First-principles data

Within rev-vdW-DF2, S in P3221 is found to have a mean electron mass of 1.28 electron masses.
Within vdW-DF2, GaSc5N6 in C2/m, no. 12 is found to have a mean electron mass of 0.27 electron masses.